Computed values

## N2H3I3 [P2_1/m, #11]
r²SCAN+D4 results
net moment: 0.00 μB per atom

## Na2CdTe [Fm-3m, #225]
r²SCAN+rVV10 results
energy of formation: -0.58 eV per atom

## CeMg2Si2 [P4/mmm]
DFT-r2SCAN results
largest atomic moment: 0.92 μB
magnetisation: 0.00 T
size of the spin polarisation at Fermi level: 0.0 %

## CaRh2O4 [Pnma]
DFT-HSE06 results
calculated least direct gap: 2.77 eV

## CdCoF6 [R-3]
r²SCAN+U results
density: 4.74 g/cm³
energy above competing phases: -35 meV/atom

## BaFe2Te2Se [Amm2]
DFT-r2SCAN results
net moment: 0.00 μB per atom

## BaCa2P2 [I4/mmm, #139]
DFT-r2SCAN results
density: 3.05 g/cm³
energy above competing phases: 204 meV/atom
cohesive energy: 3.75 eV/atom

## TaCoSi [Pnma, #62]
DFT-r2SCAN results
shear modulus: 150 GPa
Young's modulus: 377 GPa

## TlInO2Cl2 [Pmm2, #25]
DFT-r2SCAN results
energy of formation: -1.24 eV per atom

## K3Hg2Bi3 [Cmcm, #63]
r²SCAN+rVV10 results
net moment: 0.00 μB per atom

## KCu3O2 [C2/c, #15]
DFT-r2SCAN results
density: 3.60 g/cm³
energy above competing phases: 52 meV/atom
cohesive energy: 3.79 eV/atom

## CuCrHfS4 [Imma, #74]
DFT-r2SCAN results
density: 5.37 g/cm³
energy above competing phases: -24 meV/atom
cohesive energy: 4.91 eV/atom

## Fe3RhPd2 [Pmm2, #25]
DFT-r2SCAN results
energy of formation: -0.12 eV per atom

## EuPd2Au [P4/mmm, #123]
r²SCAN+U, with Eu²⁺ and U = 5 eV results
position of the lowest empty 4f level by r2SCAN+U: 9.3 eV
position of the highest filled 4f level by r2SCAN+U: -0.7 eV

## Pt4Sn7Sb6 [R3, #146]
DFT-PBE results
density: 8.91 g/cm³
energy above competing phases: -8 meV/atom
cohesive energy: 3.89 eV/atom
states at Fermi level: 0.095 per eV per atom

## GaHfTaO6 [Cc, #9]
DFT-PBE results
energy of formation: -2.73 eV per atom

## MgSe [P42/mnm]
r²SCAN+rVV10 results
energy of formation: -1.42 eV per atom
experimental value: MgSe (phase not stated): formation enthalpy = -272.9 kJ/mol

## RbGdSiS4 [P2_1, #4]
r²SCAN+rVV10 results
density: 3.72 g/cm³
energy above competing phases: -43 meV/atom
cohesive energy: 4.83 eV/atom
experimental value: RbGdSiS4 (orthorhombic): density = 3.696 g/cm³ (single crystal, calculated from X-ray cell)

## Sr3TeS2 [P6_3/mmc, #194]
DFT-r2SCAN results
energy of formation: -2.27 eV per atom

## PaPtSi [P6_3/mmc, #194]
DFT-r2SCAN results
volume: 19.8 Å³ per atom

## BaSrS4 [C2, #5], gap: HSE06, wavelength: 589, thickness: 500
r²SCAN+rVV10 with independent particles and HSE06's gap, at 589 nm results
refractive index at 589 nm, if that lies below the direct gap: 2.31
birefringence at 589 nm, if that lies below the direct gap: 0.513

## LuSbO4 [P-1, #2]
DFT-r2SCAN results
density: 8.23 g/cm³
energy above competing phases: -66 meV/atom
cohesive energy: 5.64 eV/atom

## La4Ni3O8 [I4/mmm]
r²SCAN+U results
density: 6.87 g/cm³
energy above competing phases: 122 meV/atom

## chalcopyrite BeSiAs2
DFT-HSE06 results
calculated least direct gap: 1.64 eV